Computed values

U2PN2 in P-3m1, (11-20) surface, 3.7 Å film by PET-OMat-S (machine-learned potential) -> surface formation energy 1.42 J/m²
AgInSe2 in R-3m, Cd substituting for Ag, 1 in 7 by optB88-vdW -> calculated E_gap (HOMO-LUMO) 0.000 eV
Ga6YCa2, film, in (10-10) orientation,, about 13 Å thick ({11-20} on the underlying hexagonal axes), with Sr for the outermost Ca by HSE12s+SOC -> electronic density of states near the Fermi level (within about 0.2 eV) 0.427 states/eV per atom
Pd8PtFeMn2 in Cm by PBEsol -> net magnetization 1.10 μ_B/atom
Ag2BeI4 in I-42m, (1 0 1) surface, 5.6 Å film by SCAN+rVV10 -> calculated Eg (direct) 3.220 eV
Ru5Mo2W in Fmm2, neutral point defect Ru_W, 32-atom cell by rev-vdW-DF2 -> electronic density of states near the Fermi level (within about 0.4 eV) 0.892 states/eV per atom
ordered Si0.5Ge0.5C in Pmn2_1 by N12 -> effective mass of electrons 0.38 m0
cadmium monoxide in I4/mcm by N12-SX -> calculated Eg (direct) 1.912 eV; vs lab value: CdO (rocksalt, Fm-3m): smallest direct gap = 2.3 eV (optical band gap)
NiAl4 in I4/mmm by MACE-MPA-0 (machine-learned potential) -> enthalpy of formation -0.26 eV atom⁻¹
2H-molybdenum(IV) selenide, point defect Co_Mo, 1 in 8 by rVV10 -> net spin magnetic moment per cell 1 μ_B, largest on-site spin moment 0.823 μ_B
Mg3Rb2GeP4 in C222, neutral point defect H_i, 30-atom cell by HLE16 -> calculated maximum gap around the Fermi energy 1.370 eV, calculated E_gap (HOMO-LUMO) 0.000 eV
HP3-silicon(IV) sulfide, point defect Pd_Si, 1 in 8 by r²SCAN+SOC -> net spin magnetic moment per cell 1.991 μ_B, largest on-site spin moment 0.599 μ_B, largest orbital moment magnitude on any atom 0.021 μ_B
Ti3VC2P2 in P3m1, (11-20) surface, 6.2 Å film by HSE06 -> calculated electronic band gap 0.00 eV
Ni3Sb in I4/mmm, (1 0 0) surface, 3.7 Å film by HSE06 -> E_vac − EF 4.69 eV
Ag2MgGeS4 in I-4, (1 0 0) surface, 14.1 Å film by r2SCAN -> calculated Eg (direct) 1.769 eV
Ni4ZrP2 in P4_2/mnm, (0 0 1) surface, 8.9 Å film by PBEsol -> E_vac − EF 4.57 eV